DFT results

| compound | case | functional | remark | thermochemical threshold energy at 0 K [eV] |
|---|---|---|---|---|
| gas-phase dissociative electron attachment e⁻ + Al(acac)2 → Al(acac) + acac⁻ | acac: acetylacetonato | r2SCAN-D4//ωB97X-D3(BJ) | not checked against measurements | 2.42 |
| gas-phase dissociative ionization e⁻ + Rh(OMe) → Rh + OCH3⁺ (rearranged) + 2 e⁻ | - | CCSD(T)//ωB97X-D3(BJ) | not checked against measurements; a ground state's spin is unsure; an atom's spin-orbit lowering may be too small | 9.69 |
| gas-phase DI channel e⁻ + FeO$_{2}$ → 2e⁻ + FeO⁺ + O | - | CCSD(T)//ωB97X-D3(BJ) | not checked against measurements; some of this molecule's thresholds have a large triples correction; a ground state's spin is unsure | 12.81 |
| dissociative electron attachment to gas-phase Si$_{2}$H$_{3}$ yielding SiH$_{2}$Si⁻ + H | parent molecule: disilenyl radical | r2SCAN-D4//ωB97X-D3(BJ) | not checked against measurements | 0.86 |
| gas-phase dissociative ionization e⁻ + SiI(NMe2)3 → SiI(NMe2)2 + NMe2⁺ + 2 e⁻ | - | ωB97M-V//ωB97X-D3(BJ) | not checked against measurements; a ground state's spin is unsure; the ion is taken intact, though it has a lower isomer | 12.99 |
| dissociative ionization of gas-phase MoBr2(CO)3 by electron impact to give MoBr(CO)3⁺ + Br + 2e⁻ | - | PBE0-D3(BJ)//ωB97X-D3(BJ) | not checked against measurements; a ground state's spin is unsure | 10.94 |
| gas-phase reaction e + TiF$_{3}$(NH$_{2}$) → NH$_{2}$⁺ + TiF$_{3}$ + 2e | - | r2SCAN-D4//ωB97X-D3(BJ) | not checked against measurements | 14.74 |
| gas-phase dissociative ionization e⁻ + ZnMe2(PMe3) → ZnMe2⁺ + PMe3 + 2 e⁻ | - | ωB97M-V//ωB97X-D3(BJ) | not checked against measurements | 9.29 |
| gas-phase ion-pair formation e⁻ + BBr3(PMe3) → BBr3⁻ + PMe3⁺ + e⁻ | - | PBE0-D3(BJ)//ωB97X-D3(BJ) | not checked against measurements | 8.29 |
| dissociative electron attachment to gas-phase HfH$_{2}$Cl$_{2}$ yielding HfH$_{2}$Cl⁻ + Cl | - | B2GP-PLYP-D3(BJ)//ωB97X-D3(BJ) | not checked against measurements | 4.85 |
| the gas-phase dissociative ionization e⁻ + NHtBu → tBu⁺ + NH + 2 e⁻ | parent molecule: tert-butylaminyl radical | PBE0-D3(BJ)//ωB97X-D3(BJ) | not checked against measurements | 9.94 |
| gas-phase DI channel e⁻ + C$_{2}$F$_{5}$ → 2e⁻ + C$_{2}$F$_{4}$⁺ + F | parent molecule: pentafluoroethyl radical | PBE0-D3(BJ)//ωB97X-D3(BJ) | not checked against measurements | 12.85 |
| electron-impact fragmentation of InCl$_{2}$I gas into the cation InCl$_{2}$⁺ and the atomic anion I⁻ | - | B2GP-PLYP-D3(BJ)//ωB97X-D3(BJ) | not checked against measurements | 7.86 |
| gas-phase dissociative electron attachment e⁻ + Sn(OMe)3 → Sn(OMe)2⁻ + OCH3 | - | ωB97M-V//ωB97X-D3(BJ) | not checked against measurements | 0.46 |
| gas-phase dissociative ionization e⁻ + Me2CO → CH3CO⁺ + CH3 + 2 e⁻ | parent molecule: acetone | PBE0-D3(BJ)//ωB97X-D3(BJ) | - | 10.57 |
| the gas-phase dissociative electron attachment e⁻ + ZrOBr2 → ZrBr2⁻ + O | - | ωB97M-V//ωB97X-D3(BJ) | not checked against measurements; a ground state's spin is unsure | 5.92 |
| gas-phase dissociative ionization e⁻ + GaMe2(nPr) → GaMe2⁺ + nPr + 2 e⁻ | - | ωB97M-V//ωB97X-D3(BJ) | not checked against measurements | 8.94 |
| gas-phase dissociative ionization e⁻ + SiMe3(NEtMe) → SiMe3 + NEtMe⁺ (rearranged) + 2 e⁻ | - | B2GP-PLYP-D3(BJ)//ωB97X-D3(BJ) | not checked against measurements | 9.18 |
| gas-phase dissociative electron attachment e⁻ + Se(OEt)2 → Se(OEt) + OEt⁻ | - | CCSD(T)//ωB97X-D3(BJ) | not checked against measurements | 0.86 |
| gas-phase dissociative electron attachment e⁻ + SiEt(OMe)3 → Si(OMe)3 + C2H5⁻ | - | B2GP-PLYP-D3(BJ)//ωB97X-D3(BJ) | not checked against measurements | 4.22 |
| the gas-phase dissociative electron attachment e⁻ + SnEt2Cl → SnEt2⁻ + Cl | - | PBE0-D3(BJ)//ωB97X-D3(BJ) | not checked against measurements | 2.30 |
| gas-phase ion-pair formation e⁻ + 4-FC6H4NH2 → C6H6N⁺ (SMILES Nc1cc[c]cc1) + F⁻ + e⁻ | parent molecule: 4-fluoroaniline | PBE0-D3(BJ)//ωB97X-D3(BJ) | not checked against measurements | 9.64 |
| the gas-phase dissociative ionization e⁻ + CuF(NH2) → CuF⁺ + NH2 + 2 e⁻ | - | ωB97M-V//ωB97X-D3(BJ) | not checked against measurements | 12.94 |
| gas-phase ion-pair formation e⁻ + Cu(CO)2 → Cu(CO)⁻ (as loosely held pieces) + CO⁺ + e⁻ | - | r2SCAN-D4//ωB97X-D3(BJ) | not checked against measurements; a ground state's spin is unsure | 14.99 |